DFT results

| compound | space group | method | result |
|---|---|---|---|
| PbSrCrBiSe₆ | F-43m | AM05 | density of states within about 0.2 eV of the Fermi energy 0.833 states/eV per atom; spin polarization near EF 46.13 %; highest spin magnetic moment among all atomic sites 2.361 μ_B |
| hexagonal close-packed silver | - | PBE+D3(BJ) | density of states within about 0.2 eV of the Fermi energy 0.289 states/eV per atom; average electron speed at the Fermi level 12.99 10⁵ m/s |
| ordered Hf₀.₆Zr₀.₄N | R-3m | DFT (r2SCAN) | density of states within about 0.2 eV of the Fermi energy 0.321 states/eV per atom |
| NbZrN₂ (niobium zirconium nitride) | P3m1 | DFT (PBEsol) | density of states within about 0.2 eV of the Fermi energy 0.707 states/eV per atom; average electron speed at the Fermi level 2.892 10⁵ m/s |